Simulation summary

At the r2SCAN+rVV10//rev-vdW-DF2 level, the reaction Al(acac)* → Al* + acac* on Ir(111) (acac: acetylacetonate) (remark: this method puts whole depositions too far uphill) shows a reaction energy (each species adsorbed separately) of 1.45 eV.
At the RPBE//r2SCAN+rVV10 level, the reaction BuSH → SBu* + H* (by S-H scission, on the surface's metal atoms; BuSH = butanethiol) on (0001)-oriented Ru with a (2×2) superstructure of hcp-bound O (one O per four surface Ru atoms) (1.01 nm² supercell) (remark: not checked against measurements) shows a reaction energy (from the separated reactants to the adsorbed products, with the surface annealed) of -0.63 eV.
At the r2SCAN+rVV10//rev-vdW-DF2 level, the reaction CH3NH2* → CH3NH* + H* on Si-terminated MnP-type RhSi(011) (axes b < a < c) (remark: not checked against measurements) shows a reaction energy (each species adsorbed separately) of 0.08 eV.
At the rev-vdW-DF2 level, the reaction CH2CHCHC* → CHCHCHC* + H* on Rh(111) (remark: not checked against measurements) shows a reaction energy (each species adsorbed separately) of -0.03 eV.